rev-vdW-DF2 predicts that the reaction Ru(CH2CHCHCH2)(PhEt)* → Ru(CH2CHCHCH2)* + PhEt* on Ru(0001) precovered with 0.6 PhEt per nm² (1.59 nm² cell, PhEt: ethylbenzene) (remark: this method missed its lab check on clean surfaces' barriers; the top lies below the separated reactants or products) has an energy of the transition state relative to the gas-phase reactant of -3.18 eV.
optB88-vdW//rev-vdW-DF2 predicts that chd(ads) → cyclo[CH2CHCHCHCHCH](ads) + H(ads) on O-precovered Mo(110) (10.7 O per nm²) (1.12 nm² cell, chd: 1,3-cyclohexadiene) (remark: the same calculation in rev-vdW-DF2 missed its lab check on clean surfaces' barriers; the layer has a lower arrangement that the search missed; the layer rearranges into a higher form than its reference, and a lower one may exist; any barrier to entering the layer is left out) has an energy of the transition state relative to the gas-phase reactant of -1.56 eV.
RPBE//rev-vdW-DF2 predicts that the reaction IrF6* → IrF5* + F* on Ir(211) precovered with 11.0 F per nm² (1.09 nm² cell) (remark: the barrier may be too high, as the path starts above the reactants' lowest state; the layer rearranges into a higher form than its reference, and a lower one may exist; a lower path, on which other bonds change too, may exist) has an energy of the transition state relative to the gas-phase reactant of 2.27 eV.
rev-vdW-DF2 gives the reaction AlI3* → AlI2* + I* on Al/Sc-terminated Al3Sc(111) precovered with 16.4 Al per nm² (1.16 nm² cell) (remark: this method missed its lab check on clean surfaces' barriers; the surface itself rearranges; counts from the reactant's rearranged layer) an energy of the transition state relative to the gas-phase reactant of -2.32 eV and an energy of the transition state less that on the clean surface, both relative to the gas of 0.02 eV.
rev-vdW-DF2 predicts that RhCl(CO)2* dissociation into RhCl(CO)* and CO* on B-precovered Rh(211) (10.3 B/nm²) (periodic surface cell of 1.07 square nanometres) (remark: this method missed its lab check on clean surfaces' barriers) has an energy of the transition state relative to the gas-phase reactant of -3.83 eV and an energy of the transition state less that on the clean surface, both relative to the gas of 0.51 eV.
RPBE//rev-vdW-DF2 gives the reaction Al(Me-amd)(C2H5)2* → Al(C2H5)2* + Me-amd* on Al-terminated NiAl(100) (Me-amd: N,N'-dimethylacetamidinate) an energy of the transition state relative to the gas-phase reactant of -0.40 eV.
rev-vdW-DF2 predicts that the reaction Ta(CH3)3Cl2* → Ta(CH3)3Cl* + Cl* on Si-terminated TaSi2(10-12) precovered with 6.5 I per nm² (1.53 nm² cell) (remark: this method missed its lab check on clean surfaces' barriers; the saddle has no imaginary mode on a rigid slab; the surface itself rearranges; the layer rearranges into a higher form than its reference, and a lower one may exist; the search may have missed a lower arrangement of the layer; the saddle is mainly another motion than the bond's breaking) has an energy of the transition state relative to the gas-phase reactant of 1.29 eV.
RPBE//rev-vdW-DF2 gives the reaction WOF4* → WOF3* + F* on Si-terminated tetragonal WSi2(112) precovered with 3.2 N(CH3)2 per nm² (1.24 nm² cell) (remark: any barrier to entering the layer is left out; DFT didn't follow the whole path) an energy of the transition state relative to the gas-phase reactant of 1.02 eV.
r2SCAN+rVV10//rev-vdW-DF2 gives the reaction Ni(CH2CHCH2)(Cp)* → Ni(Cp)* + CH2CHCH2* on Ni/Si-terminated NiSi(111) precovered with 4.3 I per nm² (1.16 nm² cell) (remark: the same calculation in rev-vdW-DF2 missed its lab check on clean surfaces' barriers; the layer rearranges into a higher form than its reference, and a lower one may exist; any barrier to entering the layer is left out) an energy of the transition state relative to the gas-phase reactant of 0.04 eV.